First-principles data

formula & space group & system & functional & remark & result \\
\hline
a Ga vacancy with added 3 H near the interface of Al2SiO5 on GaN(0001) & - & 3.5 Å into the GaN from interface 1, the Ga face, (0001), of GaN against Al2SiO5 & HSE06 & one site in one model; one charge is only metastable; includes a wider rearrangement of the stack; an unsure charge correction; its depth differs with its charge; this method missed its lab check & ε(+2/+1) − E_VBM, GaN -0.71 eV \\
AlAs₄In₃ & P4̄3m & palladium-for-aluminum substitution, an ordered alloy, with the pure elements as reservoirs & HSE06 & a hybrid suits this metal reservoir poorly; not checked against measurements & E_form (EF at midgap) 2.40 eV; most stable charge state with the Fermi level at midgap 0.00 e; formation energy (charge +1, Fermi level at VBM) 2.17 eV; formation energy (charge 0, Fermi level at VBM) 2.40 eV; formation energy (charge -1, Fermi level at VBM) 3.01 eV \\
HfZrO4 & Pc & F on O's site next to F on O's site, polar orthorhombic phase, Hf and Zr in alternate (001) planes, charge +1, spin 1/2, on the O site with 1 Hf and 2 Zr at a mean 2.11 Å and the O site with 2 Hf and 1 Zr at a mean 2.11 Å, about C1 symmetry, nucleus: Zr with 5 O at 2.13 to 2.22 Å and 2 F at 2.18 to 2.33 Å, with the most spin & DD-PBE0 on HSE06 geometries & this charge is never the stable one & Voronoi spin population of the atom 0.516 electrons \\
S/Cu(100) with 11.8 S atoms nm⁻² adsorbed on the originally clean surface & - & 1.01 nm² cell & r2SCAN+rVV10 & a rebuilt layer, which a real surface needn't reach & average Bader charge before modification on lifted surface Cu bonded to 2 added S -0.02 e; average Bader charge after modification on lifted surface Cu bonded to 2 added S 0.38 e; avg. d(Cu–Cu) of intact backbonds before modification (lifted surface Cu bound to 2 added S) 2.518 Å; Cu–Cu distance following modification, averaged over the intact back bonds of a lifted surface Cu carrying 2 added S 2.624 Å \\
amorphous In-Ga-Zn oxide (In:Ga:Zn = 1:2:1) & - & O atom (neighbours Ga at 1.94 Å (which has 5 O), Zn at 2.09 Å (4 O), In at 2.23 Å (6 O), In at 2.38 Å (6 O)), defect-free, quenched sample 7 & r2SCAN & not checked against measurements; a learned potential made the glass & ΔEB(O 1s, initial state) with respect to the pristine-film O average -0.40 eV \\
polar orthorhombic (Pca21) Hf0.5Zr0.5O2 with La on 12.5% of the cation sites, Ti on 6.25% of the cation sites and compensating vacancies on 3.12% of the O sites & - & stress-free, one quasi-random Hf13Zr13La4Ti2O62 cell, single domain, axis 1 the long one and 3 along the polarization as counted from fluorite & r2SCAN & not checked against measurements & piezoelectric tensor component e31 -0.30 C m⁻²; piezoelectric tensor component e32 -0.54 C m⁻²; piezoelectric tensor component e15 0.11 C m⁻²; piezoelectric tensor component e24 0.76 C m⁻² \\
a single Ru adatom on Ru(0001) with a quarter monolayer of I & - & - & PBEsol & not checked against measurements; functionals disagree on its spin; the added element's arrangement is assumed & hopping diffusion barrier E_hop along the lowest-barrier direction 0.426 eV \\
the transition state of the gas-phase ligand exchange Co(acac)2 + SiCl4 → Co(acac)Cl + SiCl3OC(CH3)(CHC(CH3)(O)) & - & quartet path, step 2 of 2; acac: acetylacetonate & ωB97X-D3(BJ) & - & d(Co–O) for the bond broken by the reaction 2.06 Å; cobalt-oxygen bond order from Mayer analysis for the bond that the reaction breaks 0.43; d(Si–Cl) for the bond broken by the reaction 2.70 Å; silicon-chlorine bond order from Mayer analysis for the bond that the reaction breaks 0.36; r_Co–Cl (bond formed during the reaction) 2.26 Å; cobalt-chlorine bond order from Mayer analysis for the bond that the reaction forms 0.66 \\